CaZn2Si2 (No. 139) | hybrid DFT (HSE06) (remark: doubtful: it includes the strain energy of another functional's geometry) | formation enthalpy: -0.28 eV atom⁻¹